Compound & Space group & Case & Functional & Remark & Isotropic HFCC of ²⁹Si [MHz] & Anisotropic ²⁹Si hyperfine constant b (A∥ = a + 2b) [MHz] \\
\hline
4H-SiC & No. 186 & As on the Si site paired with Cl on the C site, 4H polytype, charge +1, spin 1/2, on the hexagonal site of C and the hexagonal site of Si, about Cs symmetry, nucleus: Si with 4 C at 1.89 to 1.90 Å, 2.65 Å from the atom with the most spin & DD-PBE0 on HSE06 geometries & the isotropic part lacks core polarization & 0.26 & -1.45 \\